First-principles data

- trigonal HfZr2N3 [No. 164]: DFT (PBE) unit-cell edge length a 3.235 angstrom, c lattice constant 7.942 angstrom, ρ 9.299 g/cc, mean nearest-neighbour (NN) spacing 2.273 angstrom, shortest nearest-neighbor distance 2.260 angstrom